With HSE06+BSE, we obtain for pyrite-type ZnO2 (under biaxial strain of -4.5% in the (001) plane) a binding energy of the lowest Q = 0 exciton of 1.115 eV, an excitation energy of the lowest-lying bright excitonic state of 3.377 eV and a refractive index at 589 nm including excitonic effects of 1.922.
With HSE06+BSE, we obtain for K2HfTeO6 [Fm-3m, cubic] (-2.4% uniaxial deformation along [001]) a binding energy of the lowest Q = 0 exciton of 0.626 eV and a refractive index at 589 nm including excitonic effects of 2.013.